| formula | space group | method | direction-averaged linear expansion coefficient α_L(300 K) computed with the r2SCAN functional [×10⁻⁶ K⁻¹] | average linear thermal expansion coefficient from 300 to 1000 K calculated with r2SCAN [×10⁻⁶ K⁻¹] | mode-averaged Grüneisen parameter at 300 K calculated with the r²SCAN functional | thermal pressure coefficient αK_T at 300 K calculated with r²SCAN [MPa/K] |
|---|---|---|---|---|---|---|
| Y2ScB4N | P63/mmc | r2SCAN, quasi-harmonic to first order | 6.9 | 8.6 | 1.39 | 3.53 |
| monoclinic Ca4U2O9 | Cc | r2SCAN, quasi-harmonic to first order | 7.2 | 8.3 | 1.04 | 2.39 |